{"formula": "a-SiO2 with a surface OH coverage of 4.1 per nm²", "case": "inhibitor layer of benzotriazole (bound by benzotriazole + OH* → C6H4N3* + H2O), 1.45 nm² cell, 0.7 molecules per nm²", "xc": "r²SCAN+rVV10", "remark": "one patch of a glass that a learned potential made; the slab has a lower form", "mean length of the N-Si bonds to the surface [Å]": 1.79, "mean Bader charge of a molecule's largest adsorbed fragment [e]": -0.77, "change in the cell's dipole moment from the uninhibited surface (positive if its positive end points outward) [e Å]": 0.31}